Calculated properties

Calculations on an O atom (bonded to 1 In and 3 Zn; 3.62 Å from the defect) at an O vacancy holding two H (charge +2; as one H on metal and a hydroxyl; the missing O was bonded to 1 In and 3 Zn; nearest metals Zn at 1.9 Å, Zn at 1.9 Å, In at 2.4 Å, Zn at 2.5 Å and Zn at 3.0 Å) in amorphous In-Zn oxide (In:Zn = 1:3) with r2SCAN (remark: not checked against measurements; a learned potential made the glass; without the cell's charged background, about 0.2 eV higher per unit of positive charge; with the core hole its sign may differ) yield an initial-state O 1s binding-energy shift (relative to its element's mean in the defect-free film) of 0.17 eV and an initial-state O 1s binding-energy shift (relative to the same atom without the defect) of 0.17 eV.

Calculations on an O atom (of a hydroxyl; neighbours Zn at 1.99 Å (which has 4 O), In at 2.13 Å (5 O), Zn at 2.41 Å (5 O); H at 1.000 Å; 1.0 Å from the defect) at interstitial H (charge +1; as a hydroxyl; nearest metals Zn at 2.4 Å, Zn at 2.4 Å, In at 2.6 Å, Zn at 2.8 Å and Zn at 2.9 Å) in amorphous oxide with a metal composition of In:Ga:Zn = 3:1:1 with r2SCAN (remark: not checked against measurements; a learned potential made the glass; without the cell's charged background, about 0.2 eV higher per unit of positive charge; with the core hole its sign may differ) yield an initial-state O 1s binding-energy shift (relative to its element's mean in the defect-free film) of 0.86 eV and an initial-state O 1s binding-energy shift (relative to the same atom without the defect) of 0.94 eV.

Calculations on an O atom (bonded to 1 In, 1 Ga and 1 Zn; 3.48 Å from the defect) at an O vacancy holding one H (charge +1; as H on metal; the missing O was bonded to 2 Ga and 2 Zn; nearest metals Ga at 1.8 Å, Ga at 1.9 Å, Zn at 2.6 Å, Zn at 3.3 Å and Zn at 3.6 Å) in low-density non-crystalline InGaZnO4 (mass density 5.24 g/cm³) with r2SCAN (remark: not checked against measurements; a learned potential made the glass; without the cell's charged background, about 0.2 eV higher per unit of positive charge; with the core hole its sign may differ) yield an initial-state O 1s binding-energy shift (relative to its element's mean in the defect-free film) of -0.43 eV and an initial-state O 1s binding-energy shift (relative to the same atom without the defect) of -0.09 eV.

Calculations on an O atom (bonded to 1 Ga and 3 Zn; to 1 Ga and 2 Zn without the defect; 3.06 Å from the defect) at interstitial H (charge -1; as a hydroxyl; nearest metals Zn at 2.5 Å, Zn at 2.6 Å, Zn at 2.7 Å, Zn at 3.0 Å and Zn at 3.0 Å) in amorphous Ga-Zn mixed oxide with a molar Ga-to-Zn ratio of 1:5 with r2SCAN (remark: not checked against measurements; a learned potential made the glass; it may ionize in a larger cell; metals trap two of the electrons, and in HSE06 such forms are almost never as stable as charge +1; without the cell's charged background, about 0.2 eV higher per unit of positive charge; with the core hole its sign may differ) yield an initial-state O 1s binding-energy shift (relative to its element's mean in the defect-free film) of 0.09 eV and an initial-state O 1s binding-energy shift (relative to the same atom without the defect) of 0.59 eV.

Calculations on an O atom (neighbours Ga at 1.83 Å (which has 4 O), Zn at 1.93 Å (3 O), In at 2.16 Å (6 O); 3.09 Å from the defect) at an O vacancy holding one H (charge -1; as H on metal; the missing O was bonded to 2 In, 1 Ga and 1 Zn; nearest metals Zn at 1.9 Å, In at 2.0 Å, In at 2.5 Å, Ga at 2.6 Å and Zn at 3.2 Å) in amorphous oxide with a metal composition of In:Ga:Zn = 2:1:2 with r2SCAN (remark: not checked against measurements; a learned potential made the glass; metals trap two of the electrons, and in HSE06 such forms are almost never as stable as charge +1; without the cell's charged background, about 0.2 eV higher per unit of positive charge; with the core hole its sign may differ) yield an initial-state O 1s binding-energy shift (relative to its element's mean in the defect-free film) of -0.05 eV and an initial-state O 1s binding-energy shift (relative to the same atom without the defect) of -0.54 eV.

With r2SCAN, we obtain for an O atom (bonded to 1 In and 2 Ga; 3.27 Å from the defect) at an O vacancy (charge 0; the missing O was bonded to 4 In; nearest metals In at 1.9 Å, In at 2.1 Å, In at 2.2 Å, Ga at 3.3 Å and In at 3.6 Å) in amorphous In-Ga mixed oxide with a molar In-to-Ga ratio of 1:2 (remark: not checked against measurements; a learned potential made the glass; with the core hole its sign may differ) an initial-state O 1s binding-energy shift (relative to its element's mean in the defect-free film) of 0.09 eV and an initial-state O 1s binding-energy shift (relative to the same atom without the defect) of -0.06 eV.

With r2SCAN, we obtain for an O atom (bonded to 2 In and 1 Ga; 3.25 Å from the defect) at interstitial H (charge -1; as H on metal; nearest metals Zn at 1.7 Å, In at 1.8 Å, Ga at 2.8 Å, In at 3.2 Å and Zn at 3.2 Å) in amorphous In-Ga-Zn oxide (In:Ga:Zn = 1:3:2) (remark: not checked against measurements; a learned potential made the glass; the structure isn't a minimum in HSE06; usually not the lowest form at this charge; without the cell's charged background, about 0.2 eV higher per unit of positive charge; with the core hole its sign may differ) an initial-state O 1s binding-energy shift (relative to its element's mean in the defect-free film) of -0.60 eV and an initial-state O 1s binding-energy shift (relative to the same atom without the defect) of -0.06 eV.

With r2SCAN, we obtain for an O atom (bonded to 2 In and 1 Ga; 2.56 Å from the defect) at an O vacancy holding two H (charge +2; as one H on metal and a hydroxyl; the missing O was bonded to 2 In, 1 Ga and 1 Zn; nearest metals In at 2.0 Å, In at 2.2 Å, Ga at 2.2 Å, Zn at 2.9 Å and Ga at 3.4 Å) in amorphous oxide with a metal composition of In:Ga:Zn = 3:1:2 (remark: not checked against measurements; a learned potential made the glass; without the cell's charged background, about 0.2 eV higher per unit of positive charge; with the core hole its sign may differ) an initial-state O 1s binding-energy shift (relative to its element's mean in the defect-free film) of 0.52 eV and an initial-state O 1s binding-energy shift (relative to the same atom without the defect) of 0.30 eV.